We ran ωB97M-V//ωB97X-D3(BJ) on the gas-phase dissociative ionization e⁻ + Htfac → tfac⁺ (rearranged) + H + 2 e⁻ (parent molecule: trifluoroacetylacetone (enol), tfac: the neutral radical of the trifluoroacetylacetonato ligand) and found that its thermochemical threshold energy at 0 K is 12.89 eV.
We ran r²SCAN-D4//ωB97X-D3(BJ) on the gas-phase reaction e + AlCl₃(CO) → AlCl₂(CO) + Cl⁺ + 2e (remark: not checked against measurements) and found that its thermochemical threshold energy at 0 K is 17.84 eV.